DFT results

* amorphous Al$_2$O$_3$ with 7.2×10¹⁴ OH/cm², reaction O-H* + Mo(MeCp)(CO)2(NO) → O-Mo(CO)2(NO)* + MeCpH (Mo(MeCp)(CO)2(NO) = dicarbonyl(methylcyclopentadienyl)(nitrosyl)molybdenum) at a full inhibitor layer of acetic acid (bound by AcOH + OH* → C2H3O2* + H2O; 5.4 per nm²), less one molecule per cell,, surface cell area 1.11 nm², p = 10 Pa: transition-state theory on HSE06-D3(BJ)//r²SCAN+rVV10 (remark: not checked against measurements; a higher saddle may lie on the way; an unconfirmed saddle; one patch of a glass that a learned potential made; the reference layer relaxed to a lower form; the slab has a lower form; with estimated vibrations) log10(r$_{net}$ / s⁻¹) per site at 150 °C, competing reactions neglected -27.5, log10(r$_{net}$ / s⁻¹) per site at 250 °C, competing reactions neglected -22.7, log10(r$_{net}$ / s⁻¹) per site at 350 °C, competing reactions neglected -19.4
* gaseous ZnCl2(OH2): PBE0-D3(BJ) total dipole moment 4.58 D, HOMO energy, E$_{HOMO}$ -8.52 eV, calculated HOMO-LUMO separation 7.17 eV, zero point energy 70.7 kJ/mol, standard absolute molar entropy, 298 K 359 J/(mol K), harmonic IR peak position of the most intense band 309 1/cm
* Ni solute at the fcc Cu Σ3 (112)[1$\bar{1}$0] STGB, substitutional at Cu site, 3.19 solute atoms/nm²: PBEsol + Landauer transport (remark: the same calculation in r2SCAN missed its lab check on pure metals' clean boundaries; the solute hardly binds there; the solute's site lies off the boundary plane; may not be converged) added area-specific resistance vs. the undoped boundary 0.035 fΩ m², RA 0.139 fΩ m², ⟨R⟩, average electron reflection probability 13.5 %, Landauer G/A 0.9758 ×10¹⁵ S/m²
* InGaZnO$_4$ in a low-density amorphous state at 5.24 g/cm³, O atom (bonded to 3 In; 1.59 Å from the defect) at interstitial H (charge -1; as a hydroxyl; nearest metals Ga at 2.5 Å, In at 2.6 Å, In at 2.8 Å, In at 2.8 Å and In at 3.1 Å): DFT-r2SCAN (remark: not checked against measurements; a learned potential made the glass; metals trap two of the electrons, and in HSE06 such forms are almost never as stable as charge +1; without the cell's charged background, about 0.2 eV higher per unit of positive charge; with the core hole its sign may differ) initial-state chemical shift of the O 1s binding energy from its mean in the defect-free film -0.19 eV, initial-state O 1s core-level shift (CLS) from the same atom's binding energy in the pristine structure 0.27 eV
* quartz (SiO$_2$) [P3$_2$21], point defect $\mathrm{Zn_{Si}}$, spin-polarized, total moment 2 μB at charge state +2 and 1 μB at charge state +1: DD-r²SCAN (remark: it has rearranged away from the named sites; the same atoms are lower as another defect; the spin is unsure) ΔQ (+2/+1) 4.89 amu^½ Å, largest atomic displacement between the +2 and +1 charge states 0.43 Å
* isolated F⁰–Zr⁰ atom pair, classical trajectories on the repulsive branch of the lowest potential curve found, F impinging on stationary Zr, laboratory impact energy: scalar-relativistic r²SCAN (remark: not checked against measurements) cross-section for nuclear stopping at an energy of 121 eV 93.1 eV Å², cross-section for nuclear stopping at an energy of 362 eV 172 eV Å², cross-section for nuclear stopping at an energy of 1208 eV 290 eV Å², cross-section for nuclear stopping at an energy of 3625 eV 392 eV Å²
* isolated Ne⁰–Br⁰ atom pair, most stable electronic state found, plus sign indicates excess positive charge on the Br side: scalar-relativistic r²SCAN dipole moment at R = 0.15 Å 0.31 D, dipole moment at R = 0.2 Å -0.03 D, dipole moment at R = 0.25 Å -0.88 D, dipole moment at R = 0.3 Å -0.52 D, dipole moment at R = 0.35 Å 0.11 D, dipole moment at R = 0.4 Å 0.57 D
* Ni$_2$Si [Pnma], interstitial O diffusion: PBEsol on rescaled r²SCAN geometries (remark: not checked against measurements) migration barrier for 3D diffusion without ZPE correction 1.25 eV, migration energy E$_m$ for three-dimensional diffusion including r2SCAN ZPE 1.26 eV
* t-phase Hf$_{0.5}$Zr$_{0.5}$O$_2$ (space group P42/nmc) with 12.5 cation% Te, cell and ions relaxed to zero stress, single Hf$_{14}$Zr$_{14}$Te$_4$O$_{64}$ SQS cell: HSE06 on r²SCAN+rVV10 geometries (remark: not checked against measurements; the tetragonal cell is distorted, and is tetragonal only on average) calculated energy band gap (counting any defect levels) 4.39 eV
* amorphous InGaZnO_x (In/Ga/Zn molar ratio 3/1/1), In atom (bonded to 5 O; 3.23 Å from the defect) at an O vacancy holding one H (charge -1; as H on metal; the missing O was bonded to 2 In and 1 Zn; nearest metals Ga at 1.1 Å, Zn at 1.8 Å, Zn at 2.0 Å, In at 3.3 Å and Zn at 3.4 Å): DFT-r2SCAN (remark: not checked against measurements; a learned potential made the glass; it may ionize in a larger cell; metals trap two of the electrons, and in HSE06 such forms are almost never as stable as charge +1; without the cell's charged background, about 0.2 eV higher per unit of positive charge; with the core hole its sign may differ) initial-state chemical shift of the In 1s binding energy from its mean in the defect-free film 0.05 eV, initial-state In 1s core-level shift (CLS) from the same atom's binding energy in the pristine structure 0.27 eV
* CNH$_2$(ads) → NH$_2$(ads) + C(ads) on θ-CuAl$_2$(001) with Al termination: rev-vdW-DF2 (remark: this method missed its lab check) activation barrier relative to the adsorbed reactant 0.81 eV
* amorphous InGaZnO_x (In/Ga/Zn molar ratio 1/3/6), Zn atom (bonded to 3 O at 1.84 to 1.92 Å), pristine structure from quench run 3: HSE06 on r²SCAN geometries (remark: such values missed their lab check; a learned potential made the glass) C_Q(⁶⁷Zn) 58.3 MHz
* WCl$_4$(OH) → WCl$_3$(OH) + Cl (gas phase): B2GP-PLYP-D3(BJ)//ωB97X-D3(BJ) (remark: not checked against measurements) 0 K bond dissociation energy 3.29 eV
* pristine (001) facet of C54-type TiSi$_2$, surface Ti atom (bonded to 2 H and 8 Si, and to B of the adsorbate; 0.1 Å above the adsorbate-free surface's top heavy atom) beside reacted B2H6 (rearranged), adsorbed at an areal density of 0.64/nm²: RPBE ΔSCF on r²SCAN+rVV10 geometries (remark: its lab check passed, but had no case like this; the thin slab distorts; the surface is metastable, as it has a lower form; its calibration, in a metal, may not carry over; other products may be lower) binding energy of the Ti 2p3/2 photoemission line (zero at the Fermi level, calibrated using one measured line) 454.11 eV
* CrB-type YSi [Cmcm], r2SCAN structure, axes c < a < b: LAK + Boltzmann transport with a constant mean free path (remark: not checked against measurements) transverse orbital magnetoresistance Δρ/ρ at Bλ = 100 T nm (averaged over three axes) 0.64 %, transverse orbital magnetoresistance Δρ/ρ at Bλ = 1000 T nm (averaged over three axes) 28 %, ordinary (orbital) longitudinal magnetoresistance averaged over three axes at a field–mean-free-path product of 100 T nm 0.35 %, ordinary (orbital) longitudinal magnetoresistance averaged over three axes at a field–mean-free-path product of 1000 T nm 17 %
* asymmetric 24° ($\bar{2}$ $\bar{8}$ 10 5)/($\bar{1}$1 5 6 3) grain boundary in hcp Ru: DFT-r2SCAN V$_{xs}$/A 0.26 Å, nearest-neighbor Ru-Ru distance (shortest) 2.31 Å
* layered hexagonal AlN co-doped with 12.5 cat% Mg and 12.5 cat% Zr, held flat, cell and ions relaxed to zero stress, single Al$_{36}$Mg$_6$Zr$_6$N$_{48}$ SQS cell: DFT-r2SCAN (remark: the same calculation in HSE06 missed its lab check) calculated energy band gap (counting any defect levels) 1.87 eV
* intermediate in the gas-phase formation of TiHBr$_3$ and BH$_2$Br from TiBr$_4$ and BH$_3$ via ligand exchange, total spin 0, having both the existing and the new bonds: PBE0-D3(BJ)//ωB97X-D3(BJ) (remark: not checked against measurements) enthalpy minus the summed enthalpies of the isolated reactants, all at 298 K -78.0 kJ/mol
* amorphous-phase Y$_2$Si$_2$O$_7$, reaction Si-O + H2O → Si-OH + H-O of one molecule with one Si-O bond, one typical bond, r(Si–O) = 1.64 Å, CN(attacked Si) = 4 O, CN(leaving O) = 1 Si + 2 Y, θ at O = 97°, 124° relative to the bond: r²SCAN on r²SCAN+rVV10 geometries (remark: the same calculation in r2SCAN+rVV10 missed its lab check on reaction energies; a learned potential made the glass; other bonds change too; the search is unsure in glasses with a metal) E(product) − E(empty glass) − E(free molecule) 0.62 eV
* electron-impact fragmentation of WF(OH) gas into the positive ion WF⁺ and the negative ion OH⁻: PBE0-D3(BJ)//ωB97X-D3(BJ) (remark: not checked against measurements; a ground state's spin is unsure) E$_{th}$ (thermochemical, 0 K) 11.56 eV
* RuTaTe$_4$ [Pmn2$_1$], r²SCAN geometry, a < b < c setting: r²SCAN with spin–orbit coupling + Boltzmann transport with a constant relaxation time (remark: the same calculation in r2SCAN missed its lab check on Hall coefficients for a constant mean free path; without dispersion, so weakly bound layers or chains may lie too far apart; a component's sign depends on the scattering that is assumed; so anisotropic that a polycrystal's value can lie far from the mean) normal Hall coefficient at 295 K (low field along a, negative for n-type conduction) 59.7 ×10⁻¹⁰ m³/C, normal Hall coefficient at 295 K (low field along b, negative for n-type conduction) 12.8 ×10⁻¹⁰ m³/C, weak-field ordinary Hall constant at 295 K for a c-axis field (positive if hole-like) 9.52 ×10⁻¹⁰ m³/C, directional mean of the ordinary Hall coefficient for ω$_{cτ}$ ≪ 1 at 295 K (R$_H$ < 0 for electrons) 27.4 ×10⁻¹⁰ m³/C
* the aqueous cleavage of the Zn-O bond of Zn(OH)(H2O)2-OZn(OH)(H2O)2 (a cluster model of an oxide of In, Ga, Zn or Sn, such as IGZO or ITO) by HF2⁻, 3 further explicit waters, etchant at 1 mol/L, a path on which the metal first binds the new group: ωB97M-V/SMD//B3LYP-D4 (remark: this method missed its lab check; the change with temperature is unreliable; the metal has fewer neighbors than in many solids, so may react far more easily than its film; the metal may hold too few waters; ωB97M-V's barriers on metals are below measured ones; forms with a further bridge, which can be much lower, were left out) Gibbs free energy of activation ΔG‡ at 80 °C for the greatest climb from the reactants or any previously reached minimum (whether or not on the path) 47.3 kJ/mol, log₁₀(k$_{TST}$/s⁻¹) per bond (80 °C, [etchant] = 1 M) 5.9
* AuAl2 [Fm-3m], interstitial O: RPBE + defect scattering theory (remark: not checked against measurements; spin-orbit coupling would change it) residual resistivity increase per at.% of defects, dilute limit 11.5 μΩ cm per at.%
* MoSi$_2$ [I4/mmm], C11b crystal stretched along [100] under a constant background P = −2 GPa, stress and strain given as increments from the hydrostatic state, all other stress increments relaxed to zero: DFT-r2SCAN volume strain ε$_V$ in tension at ε = 1% 0.7 %, volume strain ε$_V$ in tension at ε = 2.5% 1.6 %, volume strain ε$_V$ in tension at ε = 5% 3.3 %, volume strain ε$_V$ in tension at ε = 7.5% 5.0 %, volume strain ε$_V$ in tension at ε = 10% 6.6 %, volume strain ε$_V$ in tension at ε = 12.5% 8.3 %